First-principles data

Formula & Symmetry & Functional & Result \\
\hline
K$_{2}$SrNpO$_{4}$ & P2/m & r2SCAN+U & number of electrons in occupied 2p states per O atom 5.0; barycentre of the filled part of the O 2p band referenced to the valence band edge E$_{v}$ -2.77 eV \\
Zr$_{2}$NiAs & P2$_{1}$/m & r²SCAN & interband imaginary permittivity ε″ at 0.5 eV 65; interband imaginary permittivity ε″ at 0.75 eV 44; interband imaginary permittivity ε″ at 1 eV 28; interband imaginary permittivity ε″ at 1.25 eV 18; interband imaginary permittivity ε″ at 1.5 eV 17; interband imaginary permittivity ε″ at 2 eV 15 \\
BaCaGa & C2/m & r²SCAN & number of electrons in occupied 5p states per Ba atom 6.0; barium 5p band centre (filled states only, Fermi level at zero) -14.33 eV; number of electrons in occupied 4s states per Ga atom 1.7; gallium 4s band centre (filled states only, Fermi level at zero) -5.71 eV; number of electrons in occupied 4p states per Ga atom 3.0; gallium 4p band centre (filled states only, Fermi level at zero) -1.23 eV \\
Co2(SeO3)F2 & Pnma & r2SCAN+U & average spin moment per Co atom including induced moments 3 μB \\
V$_{2}$Rh$_{9}$Al & P4/mmm & r²SCAN & elastic constant C$_{11}$ 400 GPa; elastic constant C$_{12}$ 193 GPa; elastic constant C$_{13}$ 196 GPa; elastic constant C$_{33}$ 384 GPa; elastic constant C$_{44}$ 175 GPa; elastic constant C$_{66}$ 192 GPa \\
Zr$_{4}$VGa$_{3}$ & I4/mcm & r²SCAN & mean Zr Bader volume 16.9 Å^3; mean V Bader volume 14.8 Å^3; mean Ga Bader volume 23.0 Å^3 \\
NaLiAlTi(PO$_{4}$)$_{3}$ & C2 & r²SCAN & number of electrons in occupied 3p states per Al atom 0.8; barycentre of the filled part of the Al 3p band referenced to the valence band edge E$_{v}$ -5.78 eV; number of electrons in occupied 3d states per Ti atom 1.9; barycentre of the filled part of the Ti 3d band referenced to the valence band edge E$_{v}$ -4.07 eV; number of electrons in occupied 3p states per P atom 1.0; barycentre of the filled part of the P 3p band referenced to the valence band edge E$_{v}$ -5.35 eV \\
La$_{2}$Te & Cmcm & r2SCAN+rVV10 & shortest La–Te bond length 3.23 Å; distance between nearest lanthanum atoms 3.24 Å \\
FeCo$_{3}$P$_{4}$ & Pm & r²SCAN & bulk modulus 210 GPa \\
KLi3Np2S6 & C2/m & r²SCAN & magnetic moment per atom 0.00 μB per atom \\
CaRh$_{3}$SnGe & P$\bar{6}$m2 & r²SCAN & spectral reflectance R(λ) at 450 nm 48 %; spectral reflectance R(λ) at 550 nm 60 %; spectral reflectance R(λ) at 633 nm 67 %; spectral reflectance R(λ) at 650 nm 67 % \\
Sr$_{3}$Pt$_{4}$In$_{2}$ & C2/m & r²SCAN & number of electrons in occupied 5d states per Pt atom 9.3; platinum 5d band centre (filled states only, Fermi level at zero) -2.94 eV; number of electrons in occupied 5s states per In atom 1.4; indium 5s band centre (filled states only, Fermi level at zero) -5.95 eV; number of electrons in occupied 5p states per In atom 2.4; indium 5p band centre (filled states only, Fermi level at zero) -2.85 eV \\